Computed values

With PET-OMat-S (machine-learned potential), we obtain for BaCaAs2 in P-62m a Debye temperature from elastic constants of 218.0 K.
With HSE, we obtain for Fe<sub>5</sub>GeRuSi<sub>2</sub>Ti<sub>3</sub> in Cm, no. 8 a Debye temperature from elastic constants of 691.3 K.
Calculations on Ir<sub>3</sub>Zn in I4/mmm, no. 139 with GGA-PBEsol yield a Debye temperature from elastic constants of 373.0 K.
With vdW-DF-cx, we obtain for Lu3Te2SeH3 in R32 a Debye temperature from elastic constants of 329.2 K.
Calculations on Ca<sub>3</sub>F<sub>8</sub>Mg in Immm, no. 71 with PBE0 yield a Debye temperature from elastic constants of 419.1 K.
With GGA-PBEsol, we obtain for CdGePAs in Cc a Debye temperature from elastic constants of 292.6 K.
Calculations on Nb<sub>4</sub>S<sub>2</sub>Se<sub>2</sub>Ta in C2/m, no. 12 with GGA-PBEsol yield a Debye temperature from elastic constants of 366.2 K.
With GGA-PBEsol, we obtain for Cd<sub>4</sub>MgSe<sub>2</sub>Te<sub>3</sub> in R3m, no. 160 a Debye temperature from elastic constants of 170.4 K.